First-principles data

B2AsSb in P3m1, #156, -2.4% biaxial strain in the (0001) plane by r²SCAN+rVV10 -> lowest optical phonon at the zone centre (negative if imaginary) 110.9 cm⁻¹
SnSi5 in Imm2, #44, -3% biaxial strain in the (001) plane by DFT (PBEsol) -> lowest optical phonon at the zone centre (negative if imaginary) 75.22 cm⁻¹